crystal; system; theory; remark; result
the reaction H2* → 2 H* on Ru(0001) precovered with 7.9 H per nm²; 1.02 nm² cell; harmonic transition-state theory on r2SCAN+rVV10//rev-vdW-DF2; the same calculation in rev-vdW-DF2 missed its lab check on clean surfaces' barriers; "log10(k_f/s⁻¹) at 200 °C 12.7; log10(k_f/s⁻¹) at 300 °C 12.9; log10(k_f/s⁻¹) at 400 °C 13.0; log10(k_rev/s⁻¹) at 300 °C, per site at unit coverages 6.7; log10(s_r) at 300 °C, with s_r the reactive sticking coefficient without blocking by the layer 0.0"
the reaction Rh(acac)(cod)* + O* → Rh(cyclo[CCH2CH2CHCHCH2CH2CH])(acac)* + OH* on Rh(211); acac: acetylacetonate, cod: 1,5-cyclooctadiene; harmonic transition-state theory on optB88-vdW//rev-vdW-DF2; the same calculation in rev-vdW-DF2 missed its lab check on barriers; "lg(k_f/s⁻¹) at 200 °C, site-normalised, unit coverages 2.8; lg(k_f/s⁻¹) at 300 °C, site-normalised, unit coverages 4.7; lg(k_f/s⁻¹) at 400 °C, site-normalised, unit coverages 6.0; log10(k_rev/s⁻¹) at 300 °C, per site at unit coverages -4.9"
*(CH3)3CNH2 → *CH3C(CH2)(CH3)NH2 + *H over Ir(111); -; harmonic transition-state theory on RPBE//rev-vdW-DF2; -; "log10(k_f/s⁻¹) at 200 °C 4.2; log10(k_f/s⁻¹) at 300 °C 5.7; log10(k_f/s⁻¹) at 400 °C 6.7; log10(k_rev/s⁻¹) at 300 °C, per site at unit coverages 5.8; log10 of the fraction of gas-phase collisions with the surface that lead to reaction at 300 °C -8.8"
the reaction NH3* + O* → NH2* + OH* on Mo(111); -; harmonic transition-state theory on r2SCAN+rVV10//rev-vdW-DF2; the same calculation in rev-vdW-DF2 missed its lab check on barriers; "lg(k_f/s⁻¹) at 200 °C, site-normalised, unit coverages 10.2; lg(k_f/s⁻¹) at 300 °C, site-normalised, unit coverages 10.5; lg(k_f/s⁻¹) at 400 °C, site-normalised, unit coverages 10.7; log10(k_rev/s⁻¹) at 300 °C, per site at unit coverages 9.3"